Simulation summary

compound, symmetry, theory, remark, result
Ag7Cu8GaAl16S32, Cm, r2SCANh, -, energy of formation -0.93 eV per atom
HfTa2C2, Fddd, r2SCAN meta-GGA, -, shear modulus 100 GPa; Young's modulus 263 GPa
La2TmRu2, I4/mmm, r2SCAN meta-GGA, 4f levels left out, theoretical band gap 0.00 eV
(111) YCu7O12 surface, Im-3, r2SCAN meta-GGA, may be polar, surface energy 1.45 J/m²